First-principles data

## TiNBr₃ on N/Ti-terminated TiN(100)
optB88-vdW//rev-vdW-DF2 results
remark: the same calculation in rev-vdW-DF2 missed its lab check
ΔEf [Ti(s), HBr(g), NH₃(g), H₂(g) reference]: -7.21 eV

## F on O's site in amorphous In-Zn oxide (In:Zn = 2:1), at an O site originally bonded to In at 2.13 Å, In at 2.17 Å, In at 2.18 Å, In at 2.24 Å, Fermi level at the conduction band minimum, against ½F2 and ½O2
HISS results
remark: a learned potential made the glass; not checked against measurements; one site in one model; includes a lasting rearrangement of the glass
E_f (q = -1): 1.32 eV

## Ga on Al's site near the interface of amorphous Al2O3 on amorphous InGaZnO4, 5.1 Å into the amorphous Al2O3 from interface 1, at a site bonded to 5 O, Fermi level at the VBM of amorphous InGaZnO4, against α-Ga and fcc Al
HSE06 results
remark: one site in one model; a hybrid's energy for a metal is a doubtful reference; not checked against measurements
E_f (q = 0): 3.16 eV

## CH3C(C)CCH2 adsorbed on Ru/Si-terminated CsCl-type RuSi(110)
optB88-vdW//rev-vdW-DF2 results
remark: the same calculation in rev-vdW-DF2 missed its lab check
formation energy w.r.t. CH₄(g) + H₂(g): 5.28 eV

## Al(CH3)F adsorbed on Al/Rh-terminated RhAl(110)
optB88-vdW//rev-vdW-DF2 results
remark: the same calculation in rev-vdW-DF2 missed its lab check
ΔEf [Al(s), CH₄(g), HF(g), H₂(g) reference]: -2.69 eV

## O_i in a-InGaZnO₄, at a site where it rests at charge 0 as a peroxide ion, with O bonded to Ga at 1.99 Å, Zn at 2.06 Å, In at 2.30 Å, and O bonded to Zn at 1.99 Å, Zn at 2.20 Å, Fermi level at the conduction band minimum, against ½O2
r2SCAN results
remark: a learned potential made the glass; not checked against measurements, and a related check on crystals missed; one site in one model; the holes would rather be in the valence band
E_f (q = 0): 0.94 eV

## CH3C(C)NCHC adsorbed on Ni(111)
rev-vdW-DF2 results
remark: this method missed its lab check
formation energy relative to CH₄(g), NH₃(g) and H₂(g): 5.79 eV

## c-[C(CH(CH)(CH₂))CCHC(CH₃)(O)CCH] adsorbed on Ru(101̄5)
r2SCAN+rVV10//rev-vdW-DF2 results
remark: the same calculation in rev-vdW-DF2 missed its lab check
formation energy relative to CH₄(g), H₂O(g) and H₂(g): 9.68 eV